DFT results

At the PBEsol level, Ga4In2AuAgLa2 (#5) (-0.8% biaxial strain in the (001) plane) shows a frequency of the lowest Γ-point optical mode (negative values denote imaginary frequencies) of 45.38 cm-1.
At the GLLB-SC level, WSTe (#8) shows a theoretical VBM–CBM gap of 0.62 eV.
According to r2SCAN, WZn2MgO6 (#146) has an elastic-constant Debye temperature T_D of 509.6 K.
At the LDA level, Bi3SbO2Se4 (#8) shows a theoretical VBM–CBM gap of 0.94 eV.
At the LDA level, CuRu3Ti4 (#47) shows a density of states within about 0.2 eV of the Fermi energy of 0.632 states/eV per atom.
According to EV93, AuK4Cl3 (#221) has a theoretical smallest valence-to-conduction band gap at the same k-point of 4.374 eV.
According to HSE06, ordered CdBr0.5Cl2.5 (#5) has a theoretical VBM–CBM gap of 4.04 eV.
According to HISS, Na2Ga2SSe3 (C2) has a theoretical smallest valence-to-conduction band gap at the same k-point of 3.563 eV, a directional harmonic mean hole mass ⟨1/m_h*⟩⁻¹ of 0.572 m0, a polycrystalline shear modulus in the Voigt-Reuss-Hill approximation of 13.15 GPa, a modulus of elasticity (Hill average) of 35.09 GPa, a Poisson's ratio (Hill) of 0.334 and a longitudinal acoustic velocity (polycrystalline average) of 3.764 km/s.
According to WC, Ti2CN (#58) has a theoretical VBM–CBM gap of 0.00 eV.
According to HSE06, VGeP (#129) has an incompressibility of 168 GPa.
At the mBEEF level, Ga2InScN4 (#82) (on the lattice of YInGa2N4) shows a theoretical VBM–CBM gap of 1.97 eV.
Measurements on Zn (phase not stated) find a band gap of 0 eV (a metal, no gap). According to optB88-vdW, face-centered cubic zinc has a theoretical VBM–CBM gap of 0.00 eV.
According to BEEF-vdW, Rb2Sc2F4Br3Cl (I4mm) has a RbScF2Cl2–RbScF2Br2 mixing energy (P4/mmm endmembers as reference) of 1.838 meV/atom.
At the r2SCAN level, MgCaSrPSb (#36) shows a ⟨ε_∞⟩ of 7.885 and an isotropically averaged refractive index n(λ → ∞) of 2.808.
At the r2SCAN+SOC level, Sn6AuNi5 (#148) (-2.25% biaxial strain in the (0001) plane) shows a density of states within about 0.4 eV of the Fermi energy of 0.452 states/eV per atom.
According to PBEsol, KNa2PO4 (#121) has a second-order elastic constant C33 of 48.31 GPa, a second-order elastic constant C44 of 29.40 GPa, a Poisson's ratio (Hill) of 0.291, a longitudinal acoustic velocity (polycrystalline average) of 5.457 km/s, a transverse acoustic velocity v_T in polycrystalline form of 2.961 km/s and an elastic-constant Debye temperature T_D of 408.9 K.
According to PET-OMAD-S (machine-learned potential), RuGe (#62) has a highest Γ-point phonon frequency of the simulation cell of 271.0 cm-1.
At the r2SCAN level, CdSrBaSb2 (#8) shows a directional harmonic mean hole mass ⟨1/m_h*⟩⁻¹ of 0.270 m0, a highest Γ-point phonon frequency of the simulation cell of 141.2 cm-1 and a Ba2CdSb2–Sr2CdSb2 mixing energy (Cmc21 endmembers as reference) of 5.379 meV/atom.
According to HISS, W3Ti3Ge2Si (#189) has a second-order elastic constant C33 of 324.5 GPa, a second-order elastic constant C44 of 104.9 GPa, a highest Γ-point phonon frequency of the simulation cell of 488.0 cm-1, a Poisson's ratio (Hill) of 0.299, a longitudinal acoustic velocity (polycrystalline average) of 5.752 km/s and a transverse acoustic velocity v_T in polycrystalline form of 3.079 km/s.
According to PET-MAD-S 1.6 (machine-learned potential), ordered In0.6Ga0.4P (#44) has a frequency of the lowest Γ-point optical mode (negative values denote imaginary frequencies) of 60.94 cm-1, an average κ_L at room temperature of 35.32 W/m-K and an isotopically pure lattice thermal conductivity κ_pure at room temperature, averaged over x, y and z of 36.02 W/m-K.
At the r2SCAN level, Rb6OTe2 (#164) (remark: without LO-TO splitting) shows a highest optical phonon frequency at Γ of 262 cm-1.
According to PBEsol, BaO3 (#41) has a transverse acoustic velocity v_T in polycrystalline form of 1.942 km/s and an elastic-constant Debye temperature T_D of 256.1 K.
According to r2SCAN+D3(BJ), ruthenium tetroxide (RuO4) (#121) (at 6 GPa) has an atomic volume of 12.2 Å^3/atom.
According to v2-sregTM, SnSi5 (I-4m2) has an effective mass of electrons of 0.29 m0.